* chalcopyrite ZnSiN2, In atom occupying a Zn lattice site (In_Zn), 1 in 8: HSE theoretical widest gap near the Fermi level 4.006 eV, theoretical gap between filled and empty levels 0.000 eV
* Nb6MoMn in Cmmm: AM05 density of states within about 0.4 eV of the Fermi level 0.924 states/eV per atom
* monoclinic Ti5N in C2/c, No. 15: OFR2 (remark: doubtful: it includes the strain energy of another functional's geometry) formation energy -0.73 eV per atom
* tetragonal zircon BiVO4 in I41/amd, Ag substituting for Bi, 1 in 8: r2SCAN-L (remark: doubtful: it includes the strain energy of another functional's geometry) substitution energy 5.50 eV